Computed values

reaction Ru(dmbd)(CO)3* + O* → Ru(dmbd)(CO)2* + CO2* on Ru(10-11), dmbd: 2,3-dimethylbutadiene by r2SCAN+rVV10//rev-vdW-DF2 (remark: this method puts whole depositions too far uphill) → energy change of the surface reaction, each species adsorbed on its own 0.64 eV